Calculated properties

KHgFe2I8 [P-1] by r²SCAN+U+rVV10 => net moment 0.00 μB/atom
V$_{2}$Rh$_{3}$Pd$_{3}$ [Pmmm, orthorhombic] by r2SCAN => nearest neighbours (V–Rh) 2.65 Å, nearest neighbours (Rh–Pd) 2.67 Å, nearest neighbours (Pd–Pd) 2.69 Å
Y2Fe3Ir [P63/mmc] by r2SCAN => states at the Fermi level 0.55 per eV per atom
Hf$_{3}$TiC$_{4}$ [Cmmm, orthorhombic] by r2SCAN => shear modulus 191 GPa, Young's modulus 456 GPa, Poisson ratio 0.19, density 11 g/cm³, hydrostatic bulk modulus 246 GPa, universal anisotropy index 0.00
LaMnN$_{2}$ [Pmmn, orthorhombic] by r2SCAN => mean Bader charge (La) 1.83 e, mean Bader charge (Mn) 1.42 e, mean Bader charge (N) -1.62 e
LaCuSi [P$\bar{6}$m2, hexagonal] by r2SCAN => interband ε2 (0.5 eV) 21, interband ε2 (0.75 eV) 23, interband ε2 (1 eV) 38, interband ε2 (1.25 eV) 37, interband ε2 (1.5 eV) 15, interband ε2 (2 eV) 13
Sc$_{4}$C$_{2}$SeS [P$\bar{6}$m2, hexagonal] by r2SCAN => nearest neighbours (Sc–C) 2.34 Å, nearest neighbours (Sc–S) 2.67 Å, nearest neighbours (Sc–Se) 2.75 Å
Ba$_{2}$CaF$_{8}$ [Cm, monoclinic] by r2SCAN => magnetisation 0.14 T
K$_{2}$ErSbTe$_{4}$ [P2/m, monoclinic] by r²SCAN+rVV10 => hole mass (along a) 0.46 m_e, hole mass (along b) 1.0 m_e, hole mass (normal to the ab plane) 10 m_e
Er$_{2}$MoO$_{6}$ [C2/c, monoclinic] by r2SCAN => mean electron mass 10.00 m_e
Sc$_{7}$BBr$_{12}$ [R$\bar{3}$, rhombohedral] by r²SCAN+rVV10 => electrons per atom (filled shells, Sc 3d) 1.7, band centre from the valence band top (filled shells, Sc 3d) -3.03 eV, electrons per atom (filled shells, B 2p) 2.8, band centre from the valence band top (filled shells, B 2p) -1.94 eV, electrons per atom (filled shells, Br 4p) 5.4, band centre from the valence band top (filled shells, Br 4p) -5.08 eV
Cr$_{2}$V$_{4}$Se$_{9}$ [C2/c, monoclinic] by r2SCAN => magnetisation 0.54 T, spin polarisation at Fermi level 99 %
Sr$_{2}$Pt$_{4}$SbAs$_{3}$ [P$\bar{4}$m2, tetragonal] by r2SCAN => quadrupole coupling size (Sb) 190 MHz, highest NQR line (Sb) 57.1 MHz
Ca$_{2}$PdRuO$_{6}$ [C2/m, monoclinic] by r2SCAN => magnetisation 0.20 T, spin polarisation at Fermi level -90 %
YPt2Zn3 [P6/mmm] by r2SCAN => mean Bader charge (Y) 1.75 e, mean Bader charge (Pt) -1.17 e, mean Bader charge (Zn) 0.20 e
LaPt$_{2}$InSi [P4/nmm, tetragonal] by r2SCAN => energy of formation -1.10 eV/atom
MoMn3B4 [Pm] by r2SCAN => energy of formation -0.46 eV/atom
HgCd$_{3}$S$_{4}$ [Pmn2$_{1}$, orthorhombic] by r²SCAN+rVV10 => bulk modulus 62 GPa
AgTaP$_{2}$O$_{6}$(P$_{2}$O$_{7}$) [P2$_{1}$2$_{1}$2$_{1}$, orthorhombic] by HSE06 => calculated band gap 3.69 eV
SrIn2S4 [Fddd] by r²SCAN+rVV10 => mean electron mass 0.30 m_e
monoclinic Na2Sc2UTe6 [C2/m, #12] by HSE06 => calculated least direct gap 1.65 eV
BaCaGaGeN [P21/m] by r2SCAN => field gradient Vzz (Ba) 6.26 ×10²¹ V/m², field gradient's asymmetry (Ba) 0.76, quadrupole coupling size (Ba) 35.7 MHz, highest NQR line (Ba) 19.5 MHz, field gradient Vzz (Ca) 2.93 ×10²¹ V/m², field gradient's asymmetry (Ca) 0.73
MgZrPdAg [F$\bar{4}$3m, cubic] by r2SCAN => nearest neighbours (Mg–Ag) 2.87 Å, nearest neighbours (Mg–Pd) 2.87 Å, nearest neighbours (Zr–Pd) 2.87 Å
Rb$_{2}$NbSBr$_{5}$ [I4mm, tetragonal] by r²SCAN+rVV10 shifted to the HSE06 gap => refractive index at 589 nm (across c) 2.24, refractive index at 589 nm (along c) 2.31
LaIrGeSi [Cmcm] by r2SCAN => bulk modulus 120 GPa
NaLi$_{2}$AlH$_{6}$ [R3, rhombohedral] by HSE06 => calculated least direct gap 5.17 eV, calculated band gap with spin-orbit coupling 4.73 eV
Co$_{3}$Ni$_{12}$Ga [P4/mmm, tetragonal] by r2SCAN => mean Bader charge (Co) 0.24 e, mean Bader charge (Ni) -0.10 e, mean Bader charge (Ga) 0.43 e
C$_{16}$H$_{10}$AgClN$_{4}$O$_{6}$ [P$\bar{1}$, triclinic] by r²SCAN+rVV10 => field gradient Vzz (Ag) 10.8 ×10²¹ V/m², field gradient's asymmetry (Ag) 0.22, field gradient Vzz (Cl) 0.66 ×10²¹ V/m², field gradient's asymmetry (Cl) 0.73, quadrupole coupling size (Cl) 1.31 MHz, highest NQR line (Cl) 0.709 MHz
YAuZn [P6$_{3}$/mmc, hexagonal] by r2SCAN => plasma frequency 4.75 eV, rms Fermi velocity 5.28 ×10⁵ m/s, resistivity times mean free path 12.2 ×10⁻¹⁶ Ω m², lowest plasma frequency 4.68 eV, highest plasma frequency 4.89 eV, resistivity times mean free path along best axis 10.8 ×10⁻¹⁶ Ω m²
AgAu$_{3}$Zn$_{5}$ [P6$_{3}$/mcm, hexagonal] by r2SCAN => states at the Fermi level per eV per atom of its element (Ag 4d) 0.025, states at the Fermi level per eV per atom of its element (Au 5d) 0.038, states at the Fermi level per eV per atom of its element (Zn 3d) 0.004
V$_{12}$Co$_{3}$Ni [Pmmm, orthorhombic] by r2SCAN => permittivity at 633 nm (ε1) -13, permittivity at 633 nm (ε2) 42
Ca2MgSbN [P4/mmm] by r2SCAN => mean Bader basin volume (Ca) 13.4 Å³, mean Bader basin volume (Mg) 7.1 Å³, mean Bader basin volume (Sb) 48.4 Å³, mean Bader basin volume (N) 21.1 Å³